DFT results

Calculations on an O atom (of a hydroxyl; neighbours Zn at 1.94 Å (which has 4 O), Zn at 2.07 Å (4 O), In at 2.38 Å (6 O); H at 0.973 Å; 0.97 Å from the defect) at interstitial H (charge -1; as a hydroxyl; nearest metals In at 2.4 Å, Zn at 2.5 Å, Zn at 2.6 Å, Zn at 2.8 Å and Zn at 2.9 Å) in amorphous oxide of In and Zn in the atomic ratio 1:3 with LAK ΔSCF on r²SCAN geometries (remark: a learned potential made the glass; it may ionize in a larger cell; metals trap two of the electrons, and in HSE06 such forms are almost never as stable as charge +1; includes a lasting rearrangement of the glass; without the cell's charged background, about 0.2 eV higher per unit of positive charge) yield an O 1s XPS binding energy shift vs. the mean over O atoms in the defect-free film of 1.40 eV.
Calculations on an O atom (neighbours Zn at 2.01 Å (which has 4 O), Zn at 2.01 Å (4 O), In at 2.15 Å (6 O), In at 2.24 Å (6 O); 2.38 Å from the defect) at an O vacancy (charge +2; the missing O was bonded to 2 In and 1 Zn; nearest metals In at 2.0 Å, In at 2.1 Å, Zn at 2.3 Å, Ga at 3.1 Å and Zn at 3.2 Å) in amorphous InGaZnO4 of low density (5.24 g/cm³) with r²SCAN ΔSCF (remark: not checked against measurements; a learned potential made the glass; includes a lasting rearrangement of the glass; without the cell's charged background, about 0.2 eV higher per unit of positive charge) yield an O 1s XPS binding energy shift vs. the mean over O atoms in the defect-free film of 0.34 eV.
Calculations on an O atom (bonded to 1 H at 0.98 Å, 1 Zn at 2.09 Å and 2 In at 2.23 to 2.26 Å; bonded to the added H; 2.5 Å into the amorphous InGaZnO4 from the interface) at a Ga vacancy with added H (charge -2; 2.9 Å into the amorphous InGaZnO4 from the interface) in a stack of amorphous SiO2 on amorphous InGaZnO4 with HSE06 ΔSCF (remark: atoms' shifts narrowly missed their lab check; one small model of the interface; includes a wider rearrangement of the stack) yield an O 1s core-level shift (CLS) referenced to the same atom in the defect-free cell of 0.59 eV.
Calculations on an O atom (neighbours Ga at 1.93 Å (which has 6 O), Ga at 1.99 Å (5 O), Ga at 2.16 Å (5 O), Ga at 2.20 Å (3 O); 2.96 Å from the defect) at an O vacancy holding one H (charge -1; as H on metal; the missing O was bonded to 1 In and 3 Ga; nearest metals Ga at 1.5 Å, Ga at 2.1 Å, Ga at 2.1 Å, In at 2.3 Å and In at 3.5 Å) in amorphous oxide of In and Ga in the atomic ratio 1:5 with LAK ΔSCF on r²SCAN geometries (remark: not checked against measurements; a learned potential made the glass; metals trap two of the electrons, and in HSE06 such forms are almost never as stable as charge +1; without the cell's charged background, about 0.2 eV higher per unit of positive charge) yield an O 1s XPS binding energy shift vs. the mean over O atoms in the defect-free film of -0.23 eV.
Calculations on the point defect W_{Ge} in tetragonal germania (charge +2, atom: O with 1 W at 1.90 Å and 2 Ge at 1.95 to 1.98 Å, 1.9 Å from the defect) with HSE06 ΔSCF on r²SCAN geometries (remark: such values missed their lab check) yield a binding-energy shift of the O 1s photoemission peak from its position in the defect-free material of 1.10 eV.
Calculations on an O atom (bonded to 3 Hf at 2.04 to 2.11 Å; 4.2 Å from the defect's centre; 1.6 Å into the amorphous HfO2 from the interface) at interstitial H (charge +1; 4.6 Å into the amorphous HfO2 from the interface) in a stack of bilayer of a-HfO2 on top of a-SiO2 with PBEsol ΔSCF on HSE06 geometries (remark: atoms' shifts narrowly missed their lab check; one small model of the interface) yield an O 1s CLS vs. mean BE inside defect-free a-HfO2 of 0.71 eV, an O 1s initial-state shift with respect to the average binding energy in the interior of the amorphous HfO2 without the defect of 0.54 eV and a total minus initial-state O 1s BE shift, both measured from the mean line inside the amorphous HfO2 with the defect absent of 0.17 eV.
With r²SCAN ΔSCF, we obtain for an O atom (neighbours Ga at 1.85 Å (which has 4 O), In at 2.15 Å (6 O), In at 2.18 Å (6 O); 3.21 Å from the defect) at an O vacancy (charge 0; the missing O was bonded to 2 In and 1 Ga; nearest metals Ga at 1.6 Å, In at 1.9 Å, In at 2.6 Å, In at 3.5 Å and In at 3.7 Å) in amorphous phase of In-Ga-Zn-O with 3:1:1 cation stoichiometry (remark: not checked against measurements; a learned potential made the glass; it may ionize in a larger cell) an O 1s XPS binding energy shift vs. the mean over O atoms in the defect-free film of 0.50 eV.
Calculations on an O atom (bonded to 1 H at 0.97 Å and 2 Si at 1.74 to 1.87 Å; bonded to the added H; 1.0 Å into the amorphous SiO2 from the interface) at interstitial H (charge +1; 1.2 Å into the amorphous SiO2 from the interface) in a stack of Si(110) with an overlayer of SiO2 with PBEsol ΔSCF on HSE06 geometries (remark: atoms' shifts narrowly missed their lab check; one small model of the interface) yield an O 1s CLS vs. mean BE inside defect-free a-SiO2 of 2.09 eV, an O 1s initial-state shift with respect to the average binding energy in the interior of the amorphous SiO2 without the defect of 2.94 eV and a total minus initial-state O 1s BE shift, both measured from the mean line inside the amorphous SiO2 with the defect absent of -0.85 eV.
With HSE06 ΔSCF on r²SCAN+rVV10 geometries, we obtain for an O atom (in CO; bonded to C) of reacted CO (inserted into a surface Si-N bond) on amorphous Si3N4 with 4.3 NH2 and 4.3 NH per nm² (coverage 0.86 per nm²) (remark: not checked against measurements; one small patch, and a learned potential made the glass; the surface is metastable, as it has a lower form; other products may be lower) an O 1s binding energy shift relative to O bonded to C in gas-phase CO of -7.80 eV.
Calculations on an O atom (neighbours Zn at 1.88 Å (which has 4 O), Zn at 1.99 Å (4 O), Zn at 2.03 Å (4 O), Zn at 2.09 Å (4 O); 3.8 Å from the defect) at an O vacancy (charge 0; the missing O was bonded to 2 Ga and 2 Zn; nearest metals Ga at 1.4 Å, Ga at 1.6 Å, Zn at 2.1 Å, Zn at 2.5 Å and Zn at 3.3 Å) in amorphous phase of In-Ga-Zn-O with 1:3:6 cation stoichiometry with r²SCAN ΔSCF (remark: not checked against measurements; a learned potential made the glass) yield an O 1s XPS binding energy shift vs. the mean over O atoms in the defect-free film of -0.33 eV.
Calculations on an O atom (neighbours In at 2.05 Å (which has 4 O), In at 2.07 Å (5 O), In at 2.08 Å (5 O)) in In2O3 in the amorphous state (defect-free, quenched sample 2) with HSE06 ΔSCF on r²SCAN geometries (remark: not checked against measurements; a learned potential made the glass) yield an O 1s XPS binding energy shift vs. the mean over O atoms in the defect-free film of 0.00 eV.
Calculations on an O atom (bonded to H and C, and to Ru of the surface) of intact adsorbed iPrOH on clean RuAl(110) (coverage 1.00 per nm²) with PBEsol ΔSCF on r²SCAN+rVV10 geometries (remark: not checked against measurements) yield a core-level O 1s binding-energy shift (relative to O bonded to H and C in gaseous iPrOH, after adding the adsorbate-free surface's work function) of -0.63 eV.
Calculations on an O atom (neighbours Zn at 1.97 Å (which has 4 O), Zn at 2.03 Å (5 O), In at 2.21 Å (6 O), In at 2.22 Å (6 O); 3.74 Å from the defect) at an O vacancy (charge +2; the missing O was bonded to 3 In; nearest metals In at 2.1 Å, In at 2.3 Å, In at 2.9 Å, Zn at 2.9 Å and Zn at 3.1 Å) in amorphous oxide of In and Zn in the atomic ratio 1:5 with HSE06 ΔSCF on r²SCAN geometries (remark: not checked against measurements; a learned potential made the glass; includes a lasting rearrangement of the glass; without the cell's charged background, about 0.2 eV higher per unit of positive charge) yield an O 1s XPS binding energy shift vs. the mean over O atoms in the defect-free film of -0.68 eV.
With r²SCAN ΔSCF, we obtain for an O atom (of a hydroxyl; neighbours Ga at 1.90 Å (which has 4 O), In at 2.61 Å (6 O); H at 0.984 Å; 0.98 Å from the defect) at interstitial H (charge +1; as a hydroxyl; nearest metals Ga at 2.4 Å, In at 2.6 Å, In at 2.7 Å, In at 2.8 Å and In at 3.1 Å) in amorphous phase of In-Ga-Zn-O with 2:1:3 cation stoichiometry (remark: a learned potential made the glass; without the cell's charged background, about 0.2 eV higher per unit of positive charge) an O 1s XPS binding energy shift vs. the mean over O atoms in the defect-free film of 1.42 eV.
With HSE06 ΔSCF on r²SCAN geometries, we obtain for O_{S}–H_{i} in 2H-molybdenum disulphide [P6_3/mmc, no. 194] (2H polytype, at the measured lattice, charge +1, atom: O with 1 H at 0.98 Å, 3 Mo at 2.17 Å and 1 S at 2.76 Å, part of the defect) (remark: such values missed their lab check) an O 1s BE shift referenced to the oxygen-on-sulfur defect with charge 0 of 2.93 eV.
Calculations on an O atom (bonded to 1 C at 1.39 Å, 1 Al at 1.99 Å and 1 Ga at 2.18 Å; bonded to the added C; 0.2 Å into the amorphous InGaZnO4 from the interface) at C on O's site with added H (charge +3; 0.3 Å into the amorphous InGaZnO4 from the interface) in a stack of bilayer of a-Al2O3 on top of a-InGaZnO4 with HSE06 ΔSCF (remark: atoms' shifts narrowly missed their lab check; one small model of the interface; includes a wider rearrangement of the stack; atoms move off their sites; a lower structure may be missing) yield an O 1s core-level shift (CLS) referenced to the same atom in the defect-free cell of 1.39 eV.
With LAK ΔSCF on r²SCAN geometries, we obtain for an O atom (neighbours Ga at 1.85 Å (which has 4 O), Zn at 1.99 Å (4 O), Zn at 2.04 Å (4 O), Zn at 2.22 Å (4 O); 2.37 Å from the defect) at interstitial H (charge -1; as H on metal; nearest metals Zn at 1.7 Å, In at 1.9 Å, Zn at 2.3 Å, Zn at 2.9 Å and Ga at 3.1 Å) in amorphous phase of In-Ga-Zn-O with 1:1:2 cation stoichiometry (remark: not checked against measurements; a learned potential made the glass; usually not the lowest form at this charge; includes a lasting rearrangement of the glass; without the cell's charged background, about 0.2 eV higher per unit of positive charge) an O 1s XPS binding energy shift vs. the mean over O atoms in the defect-free film of -0.22 eV.
With r²SCAN ΔSCF on HSE06+D3(BJ) geometries, we obtain for an O atom (bonded to 3 Al at 1.72 to 1.81 Å; 5.5 Å into the amorphous Al2O3 from the interface) in a stack of a-Al2O3-coated WSe2 monolayer (remark: atoms' shifts narrowly missed their lab check; one small model of the interface) an O 1s binding energy shift relative to the average inside the amorphous Al2O3 of -0.53 eV.
With r²SCAN ΔSCF, we obtain for an O atom (of a hydroxyl; neighbours Zn at 1.98 Å (which has 5 O), In at 2.15 Å (6 O); H at 0.982 Å; 0.98 Å from the defect) at interstitial H (charge -1; as a hydroxyl; nearest metals Zn at 2.4 Å, In at 2.7 Å, In at 2.8 Å, Ga at 2.8 Å and Ga at 3.0 Å) in amorphous phase of In-Ga-Zn-O with 1:3:2 cation stoichiometry (remark: a learned potential made the glass; it may ionize in a larger cell; metals trap two of the electrons, and in HSE06 such forms are almost never as stable as charge +1; without the cell's charged background, about 0.2 eV higher per unit of positive charge) an O 1s XPS binding energy shift vs. the mean over O atoms in the defect-free film of 0.63 eV.
With PBEsol ΔSCF on HSE06 geometries, we obtain for an O atom (bonded to 2 Si at 1.59 to 1.61 Å with an angle of 156°; 1.6 Å into the amorphous SiO2 from the interface) in a stack of amorphous-SiO2/β-Ga2O3(010) stack (remark: atoms' shifts narrowly missed their lab check; one small model of the interface; includes this model's interface dipole) an O 1s binding energy shift with respect to the average peak position within the β-Ga2O3 of 1.21 eV, an initial-state part of the O 1s shift (relative to the mean line inside the β-Ga2O3) of -0.15 eV and a final-state (screening) part of the O 1s shift (relative to the mean line inside the β-Ga2O3) of 1.36 eV.
With r²SCAN ΔSCF on r²SCAN+rVV10 geometries, we obtain for an O atom (in C7H12NOZr; bonded to H and Zr; accepting an H bond from O, donating an H bond to O) of the adsorbed product of the step O-Zr(C5H5)(NMe2)2* + H2O → O-Zr(C5H5)(NMe2)(OH)* + HNMe2 (earlier: ZrCp(NMe2)3 binds at O-H and loses NMe2 as HNMe2) on hydroxylated α-cristobalite SiO2(101) (single silanols, 4.9 OH/nm²) (coverage 0.61 per nm²) (remark: not checked against measurements; the product may have lower forms) a ΔE_B(O 1s) relative to O bound to 2 H in H2O(g) of -2.78 eV, an initial-state contribution to the oxygen 1s chemical shift from oxygen with 2 bonded hydrogen neighbours in H2O vapour of 0.23 eV and an electronic relaxation part of the oxygen 1s XPS shift, referenced to O attached to 2 H in H2O vapour of -3.01 eV.
With HSE06 ΔSCF on r²SCAN+rVV10 geometries, we obtain for an O atom (bonded to C, and to Zr of the surface) of intact adsorbed HCOOH on bare monoclinic ZrO2(-111) (coverage 0.75 per nm²) (remark: not checked against measurements; at best metastable, as a reacted form is lower) an O 1s binding energy shift relative to O bonded to C in gas-phase HCOOH of -2.45 eV.
Calculations on an O atom (bonded to 2 Si at 1.61 to 1.62 Å with an angle of 160°; at the interface) in a stack of relaxed-Si0.25Ge0.75(001)/SiO2 heterostructure with r²SCAN ΔSCF on HSE06 geometries (remark: atoms' shifts narrowly missed their lab check; one small model of the interface; the alloy is an ordered stand-in) yield an O 1s binding energy shift relative to the average inside the amorphous SiO2 of -1.13 eV.
With r²SCAN ΔSCF, we obtain for an O atom (neighbours Zn at 1.96 Å (which has 4 O), In at 2.04 Å (5 O), In at 2.15 Å (5 O), In at 2.41 Å (6 O)) in amorphous phase of In-Ga-Zn-O with 5:1:3 cation stoichiometry (defect-free, quenched sample 4) (remark: not checked against measurements; a learned potential made the glass) an O 1s XPS binding energy shift vs. the mean over O atoms in the defect-free film of 0.05 eV.